crystal	space group	system	functional	remark	result
NbIrCo4	F-43m	-	hybrid DFT (HSE06)	-	largest on-site spin moment 2.159 μB
Ca5Bi2O2	P4/mmm	-	SCAN	-	hole effective mass (harmonic mean over directions) 0.194 m_e
Sc4AsS3	I4/mmm	-	r2SCAN+D3(BJ)-ATM	-	ΔEf -2.09 eV atom⁻¹
V3B2	P4/mbm	Br substituting for B, 1 in 12	AM05	-	electronic DOS in a window of about ±0.4 eV centered on the Fermi energy 0.413 states/eV per atom
WTiC2	Pmm2	Ta substituting for Ti, sublattice concentration 1/8	OFR2	-	electronic DOS in a window of about ±0.4 eV centered on the Fermi energy 0.698 states/eV per atom
Sr2LaNbN4	Pmn21	neutral Nb vacancy, cell size N_atoms = 32	DFT (r2SCAN)	doubtful: differences from other cells or methods may come from unequal k-meshes, smearings or other settings	largest on-site spin moment 1.409 μB
Hf3SnSe6Te2	-	Br substituting for Te (next to 3 Hf) in a sheet, 1 in 6	DFT-PBEsol	doubtful	E_vac − EF 5.32 eV
Hf3TaN4	Pmm2	Zr substituting for Hf (site 2 of 3), sublattice concentration 1/12	DFT-PBEsol	-	substitution energy E_sub -0.14 eV